First-principles data

O-vacancy defect close to the Al2O3 (amorphous)/SnO(001) heterointerface, 2.7 angstroms inside the SnO from interface 1 by r2SCAN+rVV10 (remark: one site in one model; one charge is only metastable; includes a wider rearrangement of the stack; an unsure charge correction; the same calculation in HSE06 missed its lab check) => defect transition level (+2/+1) above E_V of SnO 0.84 eV, defect transition level (+1/0) above E_V of SnO 1.57 eV